DFT results

| crystal | symmetry | system | functional | remark | result |
|---|---|---|---|---|---|
| WCoFe6 | Fmmm | - | DFT (PBEsol) | doubtful | magnetic moment 0.18 μB per atom |
| ordered Ge$_{0.5}$Si$_{0.5}$O$_{2}$ | No. 109 | -3% biaxial strain parallel to (001) | PET-OMAD-S (machine-learned potential) | - | volume 8.3 Å³ per atom |
| TiCuB (titanium copper boride) | No. 164 | +3% biaxial strain parallel to (0001) | MS-PBEl | doubtful: the average over energy may be far from the value at the Fermi level itself, and can even change the other way | density of states within about 0.2 eV of the Fermi level 0.413 states/eV per atom |
| CsMoO$_{6}$S | No. 149 | - | DFT (PBEsol) | - | magnetic moment 0.02 μB per atom |